Computed values

With DFT (r2SCAN), we obtain for the (101) surface plane of Mn7ZnN2 (space group P4/mmm, #123) (terminated by MnZn over Mn2N) a work function φ of 3.89 eV. Calculations on the (10-11) surface of LaRh3B2 (space group P6/mmm) (ending in B over LaRh2) with DFT (r2SCAN) yield a work function φ of 3.14 eV. Calculations on the (100) surface plane of Sr6ScRu2O12 (space group C2/m, #12) (terminated by a half-occupied layer of O over O) with DFT (r2SCAN) yield a work function φ of 3.37 eV. Calculations on the (001) surface of Ca4Mg3Ag (space group P4/mmm) (ending in Ca over Mg, Ca, Mg, Ca and Ag) with DFT (r2SCAN) yield a work function φ of 2.91 eV. With DFT (r2SCAN), we obtain for the (101) surface of Sc2MgPd4Al (space group P4/mmm) (ending in 2 Sc over 2 Pd) a work function φ of 2.76 eV. Calculations on the (001) surface plane of Ti3Pt4Bi2Sb2 (space group I-42m, #121) (terminated by a half-occupied layer of Pt over Sb) with DFT (r2SCAN) yield a work function φ of 4.31 eV. Calculations on the (101) surface plane of CaIrGe3 (space group I4mm, #107) (terminated by a half-occupied layer of Ca over Ge) with DFT (r2SCAN) yield a work function φ of 3.44 eV. With DFT (r2SCAN), we obtain for the (001) surface plane of Ni2FeSe4 (space group C2/m, #12) (terminated by a half-occupied layer of Ni over Se) a work function φ of 5.44 eV.